r2SCAN predicts that RuSn2 [I4/mcm] has a density of states within about 0.4 eV of the Fermi energy of 0.616 states/eV per atom.
PBEsol predicts that monoclinic CaMgHg2Zn3S7 [Cm] has a computed E_gap of 1.3 eV.
HSE06 gives Be substituting for Mg in MgTe2 [Pnnm] (1 in 16) a computed maximum gap around the Fermi energy of 1.395 eV and a computed HOMO-LUMO gap of 1.395 eV.
HSE06 predicts that the (10-10) facet of hexagonal Mn3Sn [P6_3/mmc] (4.6 Å thick layer) has a density of states within about 0.2 eV of the Fermi energy of 0.291 states/eV per atom, a spin polarisation in the vicinity of the Fermi level of -13.77 % and a largest single-site spin moment (m_max) of 3.809 μ_B.
r2SCAN gives cubic TaNbVW [F-43m] a formation enthalpy of 0.0 eV atom⁻¹.
HSE06 predicts that Fe substituting for Si in chalcopyrite ZnSiP2 [I-42d] (1 in 8) has a computed maximum gap around the Fermi energy of 1.400 eV and a computed HOMO-LUMO gap of 1.400 eV. In the lab, undoped ZnSiP2 (chalcopyrite, I-42d) shows a band gap of 2.07 eV (pseudodirect).
r2SCAN+rVV10 predicts that substitutional manganese on the copper site (site 3 of 3) in monoclinic Pt6Cu5Al [C2/m] (sublattice concentration 1/15) has a density of states within about 0.4 eV of the Fermi energy of 0.515 states/eV per atom, a spin polarisation in the vicinity of the Fermi level of 2.89 %, a net spin magnetization integrated over the cell of 4.479 μ_B and a largest single-site spin moment (m_max) of 3.943 μ_B.
LDA gives Si substituting for B in In2BNP2 [P3m1] (1 in 4) a density of states within about 0.4 eV of the Fermi energy of 0.174 states/eV per atom.
r2SCAN predicts that a neutral nitrogen monovacancy (site 3 of 4) in monoclinic ZnAl4GeN6 [Cm] (36-atom cell, μi = μi(pure element)) has a formation energy E_f of 4.3 eV.
PET-OMat-S (machine-learned potential) predicts that a neutral scandium monovacancy in L12 ScAl3 (Sc-rich case, periodic cell with 32 atoms) has a formation energy E_f of 2.4 eV.
HSE06 predicts that tetragonal MoP [I4_1md] (remark: doubtful: it includes the strain energy of another functional's geometry) has a formation enthalpy of -0.7 eV atom⁻¹.
r2SCAN+D3(BJ) predicts that the (11-20) facet of rhombohedral FrKCl2 [R-3m] (4.7 Å thick layer) has a surface energy of 0.2 J/m2.